PBEsol predicts that MgTi2P2Cl2 (space group Cm) has a Mg-site bond length averaged over the 5 nearest neighbours of 2.597 Å.